Simulation summary

## fluorinated bixbyite Y2O3(111), with 9.3 F per nm², surface Y atom (bonded to 3 O and 3 F; 1.0 Å below the surface's top heavy atom; one of 2 alike)
r2SCAN ΔSCF on r2SCAN+rVV10 geometries results
remark: its lab check passed, but had no case like this; one of several forms of this termination; less sure for a transition metal in a compound
Y 3d5/2 relative binding energy (substrate line set to zero): 1.65 eV
initial-state Y 3d5/2 chemical shift referenced to the substrate signal: 1.38 eV
final-state term of ΔE$_{B}$(Y 3d5/2) relative to the substrate peak: 0.27 eV